DD-PBE0 on HSE06 geometries run on 4H-SiC [P63mc], Si on C's site next to vanadium (V, which isn't a vacancy) on Si's site, 4H polytype, charge -1, spin 1, on the quasi-cubic site of C and the quasi-cubic site of Si, about C3v symmetry finished: integrated spin density summed over all C sites = 0.17 electrons, integrated spin density summed over all Si sites = 0.20 electrons, integrated spin density summed over all V sites = 1.64 electrons